Calculated properties

Crystal	Symmetry	System	Functional	Remark	Isotropic HFCC of ²⁹Si [MHz]	A_dip(²⁹Si) (A∥ = A_iso + 2A_dip) [MHz]
diamond cubic Si	Fd-3m	N on Si's site next to Zn on Si's site, charge 0, spin 1/2, about Cs symmetry, nucleus: Si with 4 Si at 2.36 to 2.38 Å, 2.36 Å from the atom with the most spin, mean of 2 alike	PBEsol on HSE06 geometries	the isotropic part lacks core polarization	-10.2	-4.54
4H-silicon carbide	-	Ta interstitial (Ta_i), 4H polytype, charge 0, spin 1/2, about C3v symmetry, nucleus: Si with 4 C at 1.86 to 1.88 Å, 4.98 Å from the atom with the most spin, mean of 3 alike	r2SCAN on HSE06 geometries	the isotropic part lacks core polarization	-10.7	-0.48